Computed values

At the DFT-r2SCAN level, an O atom (bonded to 2 In and 1 Ga; 3.04 Å from the defect) at an O vacancy (charge 0; the missing O was bonded to 1 In, 1 Ga and 1 Zn; nearest metals Ga at 1.5 Å, In at 1.9 Å, Zn at 2.2 Å, Ga at 3.3 Å and Ga at 3.4 Å) in amorphous InGaZnO4 of low density (4.75 g/cm³) (remark: such values missed their lab check; a learned potential made the glass) shows a quadrupole coupling C_Q of ¹⁷O of 5.75 MHz and a field-gradient asymmetry η of 0.30.